Computed values

PBEsol gives Co5Ge2Ru2Si2 (space group No. 156) a magnetization M of 0.20 μB/atom.
PBE gives CoGe (space group No. 221) a magnetization M of 0.43 μB/atom.
PBE predicts that a (110)-oriented CsH6KMn surface (space group No. 216) (12.0 Å thick layer) has a magnetization M of 0.33 μB/atom.
LDA predicts that CuCrS2 (space group R3m) has a magnetization M of 0.75 μB/atom.
LDA predicts that the (11-20) surface of MnSiSb2 (space group P3m1) (6.0 Å film) has a magnetization M of 0.92 μB/atom.
r2SCAN predicts that a (11-20) film of Ce2NAs (about 8 Å thick (on the ordered crystal's own axes), with Y for the outermost Ce) has a magnetization M of 0.23 μB/atom.
LDA predicts that GaMn3 (space group No. 194) has a magnetization M of 0.53 μB/atom. In the lab, GaMn3 (tetragonal D0_22, I4/mmm) shows a saturation moment per atom of 0.25 μB (approximate value).
RPBE predicts that a (110) slab of FeMnPdSi (slab thickness of about 8 Å) has a magnetization M of 1.22 μB/atom.
r²SCAN+D3(BJ) gives GdSb2Y (space group No. 166) a magnetization M of 1.75 μB/atom.
PBEsol predicts that the (001) surface of IrCo (space group C2/m) (4.3 Å film) has a magnetization M of 1.19 μB/atom.
PBE predicts that a (0001) slab of cobalt (thickness ~10 Å, Al replacing the outermost Co atoms) has a magnetization M of 0.86 μB/atom.
LDA gives a (11-20)-oriented ClFTi surface (space group No. 194) (8.1 Å thick layer) a magnetization M of 0.33 μB/atom.